formula; symmetry; system; method; remark; result; measured
Ti2VCN2; I4mm; -; SevenNet-l3i5 (machine-learned potential); -; incompressibility 262 GPa; -
wurtzite CdSe; -; at 3 GPa; DFT-PBEsol; -; (V − V0)/V0 -4.974 %; -
TiNb2; No. 164; -; MACE-MPA-0 (machine-learned potential); -; "VRH shear modulus G 24.50 GPa; E_VRH 69.45 GPa; single-crystal elastic constant C11 176.2 GPa; single-crystal elastic constant C12 133.9 GPa; single-crystal elastic constant C13 121.4 GPa; single-crystal elastic constant C33 157.6 GPa"; -
zinc-blende BeS; -; -1.5% uniaxial strain along [111]; PET-OMAD-S (machine-learned potential); -; volume 14.0 Å³/atom; -
TiGa3; No. 123; -; DFT (LDA); -; "N(E) within ~0.2 eV of EF 0.659 states/eV per atom; mean Fermi speed 4.584 10⁵ m/s"; -
SrCd2Sb2; No. 164; -; PET-OMAD-S (machine-learned potential); without LO-TO splitting; top zone-centre optical mode 140 cm-1; -
rock-salt TiN; No. 225; -; DFT-PBEsol; -; "N(E) within ~0.4 eV of EF 0.398 states/eV per atom; VRH shear modulus G 198.6 GPa; E_VRH 488.2 GPa; single-crystal elastic constant C11 634.8 GPa; single-crystal elastic constant C12 133.2 GPa; single-crystal elastic constant C44 169.8 GPa"; shear modulus 192 GPa (cubic), Young's modulus 440 GPa, C11 625 GPa (cubic), C12 165 GPa (cubic), C44 163 GPa (cubic)
CaSiF6; No. 225; -; GLLB-SC; -; theoretical electronic band gap 13.88 eV; -